Calculated properties

## amorphous InGaZnO4, Ga atom (bonded to 4 O; 3.00 Å from the defect) at an O vacancy (charge 0; the missing O was bonded to 1 In and 2 Zn; nearest metals Zn at 1.9 Å, In at 1.9 Å, Zn at 2.3 Å, Ga at 2.8 Å and Ga at 3.0 Å)
r2SCAN results
remark: such values missed their lab check; a learned potential made the glass
C_Q (e²qQ/h) of ⁷¹Ga: 12.3 MHz
EFG tensor asymmetry: 0.41